Q: What does HSE06 on r2SCAN geometries give for a Zn atom (bonded to 4 O; 3.01 Å from the defect) at an O vacancy holding two H (charge 0; as one H on metal and a hydroxyl; the missing O was bonded to 3 In; nearest metals In at 2.0 Å, In at 2.1 Å, In at 2.3 Å, Zn at 3.0 Å and Zn at 3.2 Å) in am-InGaZnO4 (remark: such values missed their lab check; a learned potential made the glass; it may ionize in a larger cell; includes a lasting rearrangement of the glass)?
A: The quadrupole coupling C_Q of ⁶⁷Zn is 30.0 MHz.